{"formula": "4H-silicon carbide", "sg": "P63mc, no. 186", "case": "Hg replacing Si, 4H polytype, charge -1, spin 1/2, on the hexagonal site of Si, about C1 symmetry, nucleus: C with 4 Si at 1.87 to 1.89 Å, 6.41 Å from the atom with the most spin", "xc": "r2SCAN on HSE06 geometries", "remark": "in a test radical the isotropic part was over 25% off the all-electron value", "carbon-13 contact hyperfine coupling [MHz]": 14.0, "dipolar ¹³C hyperfine coupling constant T (A∥ = a_iso + 2T) [MHz]": 6.45}
{"formula": "Ga2O3 in the amorphous phase", "case": "O atom (bonded to 3 Ga; 2.07 Å from the defect) at an O vacancy (charge +2; the missing O was bonded to 3 Ga; nearest metals Ga at 1.7 Å, Ga at 2.0 Å, Ga at 2.8 Å, Ga at 3.3 Å and Ga at 3.3 Å)", "xc": "r²SCAN", "remark": "such values missed their lab check; a learned potential made the glass; includes a lasting rearrangement of the glass", "¹⁷O quadrupole coupling constant (C_Q) [MHz]": 6.32, "asymmetry parameter η of the electric field gradient tensor": 0.54}
{"formula": "MgZnO2, Pmc2₁ phase, with 6.25% of Mg replaced by Sb (1.3 × 10^21 cm^-3)", "case": "chemically ordered alloy, neutral supercell dopants, host r2SCAN lattice constants, m site symmetry, SOC neglected", "xc": "r²SCAN", "remark": "not checked against measurements; another form is close in energy, and other methods may prefer it", "shift of the lowest split CBM level upon doping [eV]": -2.144, "CB-edge spectral weight in the lowest split level [%]": 16, "energy of the second-lowest split conduction-band-edge level in the doped crystal relative to the undoped edge [eV]": 0.293, "fraction of conduction-band-edge spectral weight in the second lowest of the split levels [%]": 79}
{"formula": "cell of 16 CaO formula units in the NaCl structure with 2 Mg substituting for Ca", "case": "one quasi-random cell, stress-free, space group Fmmm", "xc": "DD-PBE0 on r2SCAN+rVV10 geometries", "remark": "not checked against measurements", "theoretical band-gap energy [eV]": 6.36}